{"compound": "monoclinic Ca2Pd2In3", "space_group": "C2/m", "system": "(100) slab, 9.5 Å thick film", "method": "r2SCAN+D3(BJ)-ATM", "DOS within ~0.2 eV of EF [states/eV per atom]": 0.546}
{"compound": "MgFe6Ge4", "space_group": "R-3m", "method": "DFT (PBEsol)", "bulk elastic modulus [GPa]": 147}
{"compound": "tetragonal VPd", "space_group": "P4/mmm", "system": "(110) slab, 9.4 Å thick film", "method": "DFT (PBEsol)", "E_surf [J m⁻²]": 2.55}
{"compound": "Bi2SbSe3", "space_group": "P-3m1", "system": "neutral Sb vacancy, 36-atom cell, from the pure elements", "method": "PBEsol+D3(BJ)", "remark": "doubtful: it includes the strain energy of another functional's geometry", "ΔEf [eV]": 2.12}
{"compound": "ZrFe4Si2", "space_group": "P42/mnm", "system": "(001) surface, 7.3 Å film", "method": "DFT (PBEsol)", "net spin moment [μB/atom]": 0.85}
{"compound": "monoclinic Cu2ZnSiS2Te2", "space_group": "C2", "method": "BEEF-vdW", "calculated largest Eg near the Fermi energy [eV]": 0.839, "calculated energy gap between occupied and unoccupied states [eV]": 0.839}
{"compound": "V4Mo", "space_group": "R-3m", "system": "(0001) surface, 8.7 Å film", "method": "r2SCAN meta-GGA", "mean nearest-neighbour distance [Å]": 2.427, "vertical distance between the film's topmost and bottommost nuclei [Å]": 7.244, "shortest interatomic distance [Å]": 2.330}
{"compound": "orthorhombic WSnS4", "space_group": "Pmmn", "system": "isolated sheet, 3-layer stack", "method": "r2SCAN+rVV10", "DOS within ~0.2 eV of EF [states/eV per atom]": 0.251}